{"compound": "perovskite BaTiO3 with 1 Bi for Ba and 1 K for Ba in 8 formula units", "system": "lowest arrangement found, stress-free, space group Cm, pseudocubic axes a ≤ b ≤ c, single domain at 0 K and fixed strain", "method": "DFT-PBEsol", "remark": "the same calculation in r2SCAN+rVV10 missed its lab check; functionals give different space groups; the cell is polar, so this may be a frozen ferroelectric's response", "permittivity between fields of ±1 MV/cm (along b)": 142, "polarization induced by 1 MV/cm (along b, in the stiffer sense) [μC/cm²]": 11.18, "energy density stored at 1 MV/cm (along b, in the stiffer sense) [J/cm³]": 4.28, "polarization induced by 1 MV/cm (along b, in the softer sense) [μC/cm²]": 13.82, "energy density stored at 1 MV/cm (along b, in the softer sense) [J/cm³]": 4.50}
{"compound": "periodic (110) heterostructure of alternating BaTiO₃ and BaZrO₃ perovskite layers", "system": "2 and 2 cation planes in turn, stress-free, space group Pma2, pseudocubic axes a ≤ b, single domain at 0 K and fixed strain", "method": "DFT (LDA)", "remark": "the same calculation in r2SCAN+rVV10 missed its lab check; the cell is polar, so this may be a frozen ferroelectric's response", "permittivity between fields of ±1 MV/cm (normal to the layers)": 74.3, "polarization induced by 1 MV/cm (normal to the layers) [μC/cm²]": 6.49, "energy density stored at 1 MV/cm (normal to the layers) [J/cm³]": 3.21}
{"compound": "rock-salt MgO with 1 Nb in place of Mg and 3 Li in place of Mg in a 16 f.u. cell", "system": "lowest arrangement found, stress-free, space group Fmm2, pseudocubic axes a ≤ b ≤ c, single domain at 0 K and fixed strain", "method": "r2SCAN+rVV10 with PBEsol's Born charges and ε∞", "remark": "not checked against measurements; r2SCAN+rVV10 misses the rise in permittivity seen in real (Be,Mg)O films", "permittivity between fields of ±1 MV/cm (along c)": 13.1, "polarization induced by 1 MV/cm (along c) [μC/cm²]": 1.07, "energy density stored at 1 MV/cm (along c) [J/cm³]": 0.54}
{"compound": "anatase TiO₂ co-doped with 1 W on Ti and 2 N on O sites per 16 formula units", "system": "lowest-energy ordering found, zero-stress cell, space group Pm, a and b of the ideal anatase cell chosen so that a ≤ b, single domain at 0 K under fixed strain", "method": "DFT (LDA)", "remark": "the same calculation in r2SCAN+rVV10 missed its lab check", "permittivity between fields of ±1 MV/cm (along b)": 56.8, "polarization induced by 1 MV/cm (along b, in the stiffer sense) [μC/cm²]": 4.93, "energy density stored at 1 MV/cm (along b, in the stiffer sense) [J/cm³]": 2.46, "polarization induced by 1 MV/cm (along b, in the softer sense) [μC/cm²]": 4.96, "energy density stored at 1 MV/cm (along b, in the softer sense) [J/cm³]": 2.48}
{"compound": "Cd-alloyed BaZrO₃ perovskite with 1 Cd on the Ba sublattice per 8 formula units", "system": "stress-free, space group Pm, pseudocubic axes a ≤ b ≤ c, single domain at 0 K and fixed strain", "method": "r2SCAN+rVV10 with PBEsol's Born charges and ε∞", "remark": "not checked against measurements; the cell is polar, so this may be a frozen ferroelectric's response", "permittivity between fields of ±1 MV/cm (along a)": 39.4, "polarization induced by 1 MV/cm (along a) [μC/cm²]": 3.40, "energy density stored at 1 MV/cm (along a) [J/cm³]": 1.69}
{"compound": "SrZrO₃ (perovskite, 8 f.u.) with W-for-Zr substitution (×1) and Sr vacancy (×1)", "system": "lowest-energy config. found, stress = 0, SG P1, pseudocubic a ≤ b ≤ c, single domain, 0 K, const. strain", "method": "DFT (LDA)", "remark": "not checked against measurements; the cell is polar, so this may be a frozen ferroelectric's response", "permittivity between fields of ±1 MV/cm (along a)": 44.5, "polarization induced by 1 MV/cm (along a, in the stiffer sense) [μC/cm²]": 3.66, "energy density stored at 1 MV/cm (along a, in the stiffer sense) [J/cm³]": 1.80, "polarization induced by 1 MV/cm (along a, in the softer sense) [μC/cm²]": 4.04, "energy density stored at 1 MV/cm (along a, in the softer sense) [J/cm³]": 2.07}
{"compound": "anatase TiO2 with 1 S for O in 16 formula units", "system": "stress-free, space group P1, the ideal anatase cell's axes a ≤ b, single domain at 0 K and fixed strain", "method": "DFT-PBEsol", "remark": "the same calculation in r2SCAN+rVV10 missed its lab check; functionals give different space groups; seems to include a switch that may be irreversible; the cell is polar, so this may be a frozen ferroelectric's response", "permittivity between fields of ±1 MV/cm (along b)": 95.1, "polarization induced by 1 MV/cm (along b, in the stiffer sense) [μC/cm²]": 6.36, "energy density stored at 1 MV/cm (along b, in the stiffer sense) [J/cm³]": 3.09, "polarization induced by 1 MV/cm (along b, in the softer sense) [μC/cm²]": 10.31, "energy density stored at 1 MV/cm (along b, in the softer sense) [J/cm³]": 3.23}
{"compound": "perovskite-type BaTiO₃ in which lanthanum replaces 4 of the barium atoms and aluminum replaces 4 of the titanium atoms in 8 formula units", "system": "single SQS, unstressed, space group Cc (No. 9), a ≤ b ≤ c (pseudocubic), single-domain, T = 0 K, strain held fixed", "method": "DFT-PBEsol", "remark": "the same calculation in r2SCAN+rVV10 missed its lab check", "permittivity between fields of ±1 MV/cm (along c)": 105, "polarization induced by 1 MV/cm (along c, in the stiffer sense) [μC/cm²]": 8.75, "energy density stored at 1 MV/cm (along c, in the stiffer sense) [J/cm³]": 4.14, "polarization induced by 1 MV/cm (along c, in the softer sense) [μC/cm²]": 9.68, "energy density stored at 1 MV/cm (along c, in the softer sense) [J/cm³]": 4.26}